Calculated properties

| Crystal | Space group | Case | Method | Remark | (+/0) donor level above the valence band [eV] | (+/0) donor level below the conduction band [eV] |
|---|---|---|---|---|---|---|
| ZnTiB2O6 | P21/c | H_i | r²SCAN with HSE06 band edges | further charges may be stable | 3.27 | 1.11 |